DFT results

monoclinic TiPt2SSe5 in #8 / rev-vdW-DF2 / average volume per atom 21.1 Å^3/atom
Ni2CuSe6 in C2/m / r²SCAN+rVV10 / E_f -0.23 eV atom⁻¹
monoclinic C2H5O3Re in #14, pressurized to 4.5 GPa / B1WC / calculated VBM–CBM gap 4.72 eV
triclinic C16H11IO in #1 / PBEsol0 / calculated VBM–CBM gap 3.68 eV
tetragonal Cr2Ir3Zn in #123 / vdW-DF-cx / density of states within about 0.2 eV of the Fermi energy 0.767 states/eV per atom
LaY3Hf4O14 in R-3m, -0.5% biaxial strain in the (0001) plane / vdW-DF2 (remark: doubtful) / direction-averaged hole mass m_h (harmonic mean) 0.801 m0
orthorhombic CP2OSe2 in #19 / r²SCAN+D3(BJ) / effective mass of electrons 1.61 m0
monoclinic MnPdSb4 in #10, AFM ↑↑↓↓ / PBEsol / average volume per atom 21.5 Å^3/atom
rhombohedral MgPb3Se2Te2 in #160 / r2SCAN / direction-averaged hole mass m_h (harmonic mean) 0.182 m0
Ba2Sr2Sb2O in I4/mmm / SevenNet-l3i5 (machine-learned potential) / average volume per atom 33.7 Å^3/atom
monoclinic HgPbZn2S3Se in #8 / PBEsol / E_f -0.46 eV atom⁻¹
tetragonal K2Ba2SbBi in #99 / CAM-B3LYP / average volume per atom 51.5 Å^3/atom
AgBC4N4 in P-43m, +1.6% biaxial strain in the (001) plane, other dimensions held / PBEsol / 50th-percentile optical transition energy 7.562 eV / E(ε) − E(0) 1.999 meV/atom / average in-plane stress (tensile positive) 1.250 GPa
trigonal PdAg2Cu3Sn6 in #156 / PET-OMat-S (machine-learned potential) (remark: without LO-TO splitting) / highest phonon wavenumber at q = 0 (without LO–TO splitting) 207 1/cm
tetragonal Tl3SeO4F in #140 / SevenNet-0 (machine-learned potential) / average volume per atom 19.7 Å^3/atom
hexagonal Zr5AlC2 in #187 / PET-OMat-S (machine-learned potential) / minimum optical phonon frequency ω_min at the Γ point (imaginary modes negative) 52.16 1/cm
La3CuTiSe7 in P63 / r2SCAN / average volume per atom 26.0 Å^3/atom
rhombohedral ZnSnSi2O6 in #148 / r²SCAN+rVV10 / effective mass of electrons 1.21 m0
monoclinic Pb4Sn2S3Se3 in #8, -1.5% equibiaxial strain in (100) / PET-OMAD-S (machine-learned potential) / E(ε) − E(0) 1.987 meV/atom / average in-plane stress (tensile positive) -0.787 GPa
hexagonal UCuSn in #194, +3% equibiaxial strain in (0001) / PBEsol+SOC / net magnetization 0.78 Bohr magnetons per atom
trigonal MgCeNi2P2 in #164 / OFR2 / density of states within about 0.2 eV of the Fermi energy 0.596 states/eV per atom
Rb2I3Br in C2/m, on the lattice of K2I3Br / HSE06 / calculated minimum direct energy gap 3.009 eV
monoclinic IrN2 in #14, -2.25% equibiaxial strain in (100) / PBEsol (remark: doubtful: two programs disagree under PBEsol) / E(ε) − E(0) 29.72 meV/atom
cubic Na2Se in #224, with the lattice vectors of Ag2Se / TM / calculated minimum direct energy gap 1.604 eV
monoclinic Co4Ge in #15 / HSE06 (remark: doubtful: it includes the strain energy of another functional's geometry) / E_f -0.01 eV atom⁻¹
monoclinic Mg2Ru2Ga3 in #12 / r2SCAN / Ru-site bond length averaged over the 10 nearest neighbours 2.696 Å
rhombohedral CrNiF6 in #148, -1% equibiaxial strain in (0001) / HSE06 / cell parameter a 5.021 Å / lattice parameter c 13.28 Å / mass density 3.861 g/cm3 / average nearest-neighbor distance 1.840 Å / minimum distance from F to its nearest neighbors 1.816 Å / maximum distance from F to its first-shell neighbors 2.004 Å
trigonal InAlNSb in #156 / r2SCAN (remark: doubtful) / ⟨v_F⟩ 4.502 10⁵ m/s
orthorhombic TiWRu3Co2Ni in #24 / BEEF-vdW / calculated VBM–CBM gap 0.00 eV
monoclinic K2Mg2SbBi in #11 / HSE06 / mass density 3.853 g/cm3 / average nearest-neighbor distance 3.172 Å
tetragonal AgMn2GaSe4 in #121, with the lattice vectors of AgZn2GaSe4 / r2SCAN / average nearest-neighbor distance 2.438 Å / Mn-site bond length averaged over the 4 nearest neighbours 2.497 Å
hexagonal CsBrCl2 in #194, +1% equibiaxial strain in (0001) / GLLB-SC / calculated VBM–CBM gap 4.72 eV